DFT results

crystal & space group & system & functional & remark & result \\
\hline
Bi5SbSeTe8 & - & sheet, +0.75% uniaxial strain along a shortest lattice vector & DFT (PBEsol) & - & E_strain 0.302 meV atom⁻¹; uniaxial stress (tension positive) 0.408 N/m \\
InBP2 & R3m, No. 160 & +2.4% biaxial strain in the (0001) plane, other dimensions held & PET-OMAD-S (machine-learned potential) & - & E_strain 10.68 meV atom⁻¹; ⟨σ∥⟩ (tension positive) 3.796 GPa \\
Pt3Zn3Sn2 & P-6m2 & +1.5% biaxial strain in the (0001) plane & PET-OMat-S (machine-learned potential) & - & E_strain 0.913 meV atom⁻¹; ⟨σ∥⟩ (tension positive) 0.586 GPa \\
WO3 & Cmcm & +2.4% uniaxial strain along [001] & MACE-MPA-0 (machine-learned potential) & - & E_strain 11.22 meV atom⁻¹; σ_uniaxial (tensile > 0) 10.39 GPa \\
ordered AgCl0.25I0.75 & P3m1, No. 156 & +4.5% shear strain between [1-100] and [0001] & PBE+D3(BJ) & - & E_strain 0.115 meV atom⁻¹; tangential stress 0.034 GPa \\
WMoO6 & - & sheet, -1.5% biaxial strain in its plane & SevenNet-l3i5 (machine-learned potential) & - & E_strain 6.984 meV atom⁻¹; mean in-plane stress (σxx + σyy)/2 (negative in compression) -4.147 N/m \\
ScTaV2Re2 & Imm2, No. 44 & +1.12% shear strain between [001] and [010] & MACE-MPA-0 (machine-learned potential) & - & E_strain 0.451 meV atom⁻¹; tangential stress 0.780 GPa \\
VWO5 & Pmm2 & +4.5% biaxial strain in the (001) plane & PET-OMat-S (machine-learned potential) & - & E_strain 59.75 meV atom⁻¹; ⟨σ∥⟩ (tension positive) 14.29 GPa \\
ZrSiS & P4/nmm, No. 129 & +1.6% uniaxial strain along [100] & AM05 & - & E_strain 3.007 meV atom⁻¹; σ_uniaxial (tensile > 0) 3.567 GPa \\
GeSi3O8 & Pmmm & +2.25% shear strain between [001] and [100] & SevenNet-l3i5 (machine-learned potential) & - & E_strain 2.256 meV atom⁻¹; tangential stress 3.818 GPa \\
ordered W0.5Mo0.5 & Cmmm, No. 65 & +1% biaxial strain in the (100) plane & vdW-DF-cx & doubtful: it includes the strain energy of another functional's geometry & E_strain 4.890 meV atom⁻¹ \\
ordered Hf0.5Ti0.5Si2 & F222, No. 22 & -1% uniaxial strain along [001] & MACE-MPA-0 (machine-learned potential) & - & E_strain 1.549 meV atom⁻¹; σ_uniaxial (tensile > 0) -3.298 GPa \\